Calculated properties

crystal  symmetry  case  functional  result  lab value
Ga2 O5 Si1  Pnma  -  r2SCAN meta-GGA  hole mass in the heaviest direction 10.04 mₑ; holes' distance to the next band at their edge 0.12 eV; electrons' least distance to the next band, among the states near their edge 2.43 eV; holes' least distance to the next band, among the states near their edge 0.00 eV; distance from the electrons' edge to the other spin's 0.00 eV; distance from the holes' edge to the other spin's 0.00 eV  -
Be4 Na1 P3  P4/mmm  element: Na  a learned potential, harmonic, on a structure that the potential relaxed and DFT didn't  lowest optical phonon at Γ (negative if imaginary) by a learned potential 70 cm⁻¹; highest phonon at Γ without the LO shift by a learned potential 639 cm⁻¹; lowest phonon among the waves that double the cell (negative if imaginary) by a learned potential -25 cm⁻¹; most imaginary phonon (negative, or 0 if there is none) by a learned potential -25 cm⁻¹; top of the phonon spectrum by a learned potential 683 cm⁻¹  -
I1 Mo1 S1  F-43m  -  TASK  calculated band gap 1.29 eV  -
zinc-blende magnesium sulphide  -  -  DFT (PBEsol)  mean linear thermal expansion at 300 K in the full quasi-harmonic approximation by PBEsol 5.1 10⁻⁶/K; share of the other modes' expansion at 300 K that stiffening modes cancel, by PBEsol 42 %  MgS (cubic, Fm-3m): linear thermal expansion coefficient = 14.6 10⁻⁶/K
As1 Be1 K1  P-6m2  temperature: 300, grain: 50  Boltzmann equation in PET-MAD, on a structure that the potential relaxed and DFT didn't  share of the lattice thermal conductivity that is tunnelling between modes at 300 K by the Boltzmann equation in a learned potential 0.0 %; share of the heat-carrying phonons' scattering that is by four-phonon collisions at 300 K by the Boltzmann equation in a learned potential 26 %; free path beyond which half of the heat is carried at 300 K by the Boltzmann equation in a learned potential 40.9 nm; mean lattice thermal conductivity in grains of 50 nm at 300 K by the Boltzmann equation in a learned potential 8.17 W/(m K)  -
K2PdH3  Immm  -  r2SCAN+rVV10  highest plasma frequency of any direction 5.36 eV; difference between the highest and the lowest plasma frequency 4.34 eV  -
potassium scandium molybdate  P-3m1  -  r2SCAN, of the electrons alone, at long wavelengths  refractive index 1.768; birefringence 0.075  -
Li2PtP2  P21/c  -  r2SCAN meta-GGA  volume 15.0 Å³/atom  -
Bi3 Ca1 La2  Immm  -  r2SCAN+rVV10  volume 35.7 Å³/atom  -
Al4 Cu2 Mo1  I4/mmm  -  a learned potential, quasi-harmonic to first order, on a structure that the potential relaxed and DFT didn't  thermal expansion along c at 300 K by a learned potential 10.8 10⁻⁶/K  -
thallium(I) hexafluorosilicate  Fm-3m  gap: own, wavelength: 589, thickness: 500  r2SCAN with independent particles and r2SCAN's gap, where absorption reaches 1 per μm  photon energy at which absorption reaches 1 per μm 5.37 eV  -
gallium antimonate  Pnc2  -  HSE06 hybrid DFT  calculated band gap 3.22 eV  -